Calculated properties

formula	system	functional	remark	adsorption energy before reaction (negative if bound) [eV]
pristine amorphous Al2O3 surface	ligand transfer O* + NbCl5 → O-NbCl4* + Cl*, which hands Cl to a top Al atom (originally bonded to 3 O), cell area 1.11 nm²	ωB97M-V//r2SCAN+rVV10	not checked against measurements; a ligand has nearly transferred in the adsorbed state; one patch of a glass that a learned potential made	-2.88